Calculated properties

Task: estimate the PBEsol result for ZrSn₂GeO₈ [I4̄] (remark: doubtful: the cell and its end members may not have kept one structure).
Answer: Zr₃GeO₈–Sn₃GeO₈ mixing energy (I4̄2m endmembers as reference) 6.672 meV per atom